With DFT (r2SCAN), we obtain for ScMn3FeIr5 (I41md) a largest local moment of 3.55 Bohr magnetons, a magnetization of 0.03 T, a magnitude of the spin polarisation P at the Fermi energy of 1 % and an energy by which FM order is favored over the best competing order of -304 meV per magnetic atom.
With DFT (r2SCAN), we obtain for Sr3TiO5 (strontium titanium oxide) (P4/mmm) a magnetic moment of 0.00 μ_B/atom.
Calculations on CsGdZnTe3 (Cmcm) with DFT-PBE yield a magnetic moment of 0.00 μ_B/atom.
With DFT-PBE, we obtain for HfTa2V6 (P-3m1) a bulk modulus of 172 GPa.
Calculations on MgReC2 (magnesium rhenium carbide) (P63/mmc) with DFT (r2SCAN) yield a ρ_calc of 9.33 g cm⁻³, an energy above the convex hull of competing phases of 326 meV/atom, a cohesive energy per atom of 5.83 eV atom⁻¹ and an electronic density of states at the Fermi level N(E_F) of 0.51 per eV per atom.
With DFT-PBE, we obtain for TiCuAl (Cmcm) (no spin) an E_f of -0.31 eV atom⁻¹.
Calculations on Li2MnTeSe (I212121) with hybrid DFT (HSE06) yield a calculated E_g of 3.22 eV.
Calculations on CsCuTiSe3 (cesium copper titanium selenide) (Cmcm) with r²SCAN+rVV10 yield an average volume per atom of 24.8 A^3/atom.